Calculations on the reaction Si-O + HF → Si-F + H-O of one molecule with one Si-O bond in amorphous SiO2 structure of typical density obtained via bond-switching moves (in the activated complex for reaction at Si in 4-fold O coordination, cleaving a typical 1.62 Å bond to O that links 2 Si at an angle of 157°) with r2SCAN+rVV10 (remark: the glass is a bond-switching model) yield an imaginary vibrational frequency with the remaining glass atoms frozen of 314 cm^-1, a Si–O distance for the scissile bond (attacked to departing atom) of 1.79 Å, a distance between the attacked Si and the F of the molecule of 1.90 Å, a F(molecule)–H(transferred) distance of 1.30 Å and a separation between the departing oxygen and the hydrogen being transferred of 1.10 Å.
With LAK on r2SCAN geometries, we obtain for an O atom (bonded to 2 In, 1 Ga and 1 Zn; 2.34 Å from the defect) at an O vacancy (charge +2; the missing O was bonded to 1 In, 1 Ga and 1 Zn; nearest metals Zn at 1.7 Å, In at 2.3 Å, Ga at 2.3 Å, Ga at 3.3 Å and Zn at 3.5 Å) in amorphous InGaZnO4 of low density (4.75 g/cm³) (remark: such values missed their lab check; a learned potential made the glass) an oxygen-17 quadrupolar coupling C_Q of -4.22 MHz.
Calculations on Sn at the Hf position (SnHf) in monoclinic hafnium dioxide (P21/c, monoclinic) with r2SCAN with HSE06 band edges (remark: a further charge may be stable) yield a highest thermodynamically stable charge state of 0.00 e and a lowest stable charge state of -2 e.
With rev-vdW-DF2, we obtain for ring opening of adsorbed cyclo[C(C)CHCHC(CC)CHCH] to CHCHC(CC)CHCHCC* on Ru(0001) (remark: this method missed its lab check) an activation energy from the adsorbed reactant of 1.23 eV.
With HISS, we obtain for substitutional Zn (ZnSi) in elemental silicon (N↑ − N↓ equivalent to 2 μB at q = 0 and 1 μB at q = -1) (remark: the spin is unsure; such values missed their lab check) a vertical emission energy for radiative electron capture at charge state 0 of 0.79 eV, a vertical photoionisation energy for electron release from charge state -1 of 1.14 eV, a vertical photoluminescence energy for hole capture at charge -1 of 0.28 eV and an E_abs for hole photoemission to the valence band from q = 0 (vertical) of 0.63 eV.